the dysprosium hafnium nitride Dy5Hf3N8 (R-3m) was studied in DFT (r2SCAN), where its volume equals 13.2 Å³/atom.